Ag1 Sc3 Se8 Y2 (R3m) was studied in MACE-MPA-0 (machine-learned potential), where its G_VRH equals 10.81 GPa, its Young's modulus (Voigt–Reuss–Hill average) equals 30.30 GPa, its elastic constant C11 equals 67.72 GPa, its elastic constant C12 equals 41.52 GPa, its elastic constant C13 equals 40.22 GPa and its elastic constant C33 equals 83.94 GPa.
Au3 Hf1 S4 (P4̄3m) was studied in PET-OMat-S (machine-learned potential), where its G_VRH equals 16.17 GPa, its Young's modulus (Voigt–Reuss–Hill average) equals 41.30 GPa, its elastic constant C11 equals 61.33 GPa, its elastic constant C12 equals 15.70 GPa, its elastic constant C44 equals 12.80 GPa and its Voigt-Reuss-Hill Poisson ratio ν_VRH equals 0.277.
Within MACE-MPA-0 (machine-learned potential), MoCuAl (P4/nmm) is found to have a G_VRH of 67.58 GPa, a Young's modulus (Voigt–Reuss–Hill average) of 177.8 GPa, an elastic constant C11 of 242.5 GPa, an elastic constant C12 of 124.2 GPa, an elastic constant C13 of 119.6 GPa and an elastic constant C33 of 232.6 GPa.
Within PBEsol, CsFeF6 (R-3m) is found to have a G_VRH of 5.35 GPa, a Young's modulus (Voigt–Reuss–Hill average) of 14.20 GPa, an elastic constant C11 of 23.93 GPa, an elastic constant C12 of 10.12 GPa, an elastic constant C13 of 6.08 GPa and an elastic constant C33 of 31.27 GPa.